Calculated properties

We ran r²SCAN on RbNa$_{2}$AlH$_{6}$ (space group R3) and found that its energy spacing of the two uppermost valence bands is 0.00 eV.

When PbIn$_{2}$Br$_{4}$ (space group C2/m) is calculated with r²SCAN+rVV10, the energy spacing of the two uppermost valence bands is 0.97 eV.

We ran r²SCAN+rVV10 on Rb2LiAsS4 (space group Fddd) and found that its energy spacing of the two uppermost valence bands is 0.00 eV.

When Ca5CrN5 (space group C2/m) is calculated with r²SCAN, the energy spacing of the two uppermost valence bands is 0.91 eV.

We ran r²SCAN on strontium disulfate (space group P-1) and found that its energy spacing of the two uppermost valence bands is 0.00 eV.

When BaLaF5 (space group P4/mmm) is calculated with r²SCAN, the energy spacing of the two uppermost valence bands is 0.02 eV.

We ran r²SCAN on AgPtGaO4 (space group Imma) and found that its energy spacing of the two uppermost valence bands is 0.17 eV.

We ran r²SCAN+rVV10 on CsRbMoSe$_{4}$ (space group P2$_{1}$/m) and found that its energy spacing of the two uppermost valence bands is 0.00 eV.

We ran r²SCAN+rVV10 on KYGe2Br8 (space group P-1) and found that its energy spacing of the two uppermost valence bands is 0.01 eV.

When Rb$_{2}$Ag$_{2}$CaBr$_{6}$ (space group C2/m) is calculated with r²SCAN+rVV10, the energy spacing of the two uppermost valence bands is 0.09 eV.

We ran r²SCAN on neodymium pentaphosphate (space group Pmna) and found that its energy spacing of the two uppermost valence bands is 0.00 eV.

When Ba$_{4}$N$_{2}$ICl (space group R-3m) is calculated with r²SCAN+rVV10, the energy spacing of the two uppermost valence bands is 0.01 eV.

When Ca2BN2Cl (space group Pnma) is calculated with r²SCAN, the energy spacing of the two uppermost valence bands is 0.00 eV.

When LiLaTiO$_{4}$ (space group P4/nmm) is calculated with r²SCAN, the energy spacing of the two uppermost valence bands is 0.00 eV.

We ran r²SCAN+rVV10 on Sn$_{2}$H$_{3}$CPO$_{3}$Cl$_{2}$ (space group P-1) and found that its energy spacing of the two uppermost valence bands is 0.20 eV.

When Rb$_{4}$U$_{3}$SnO$_{12}$ (space group Im-3m) is calculated with r²SCAN, the energy spacing of the two uppermost valence bands is 1.19 eV.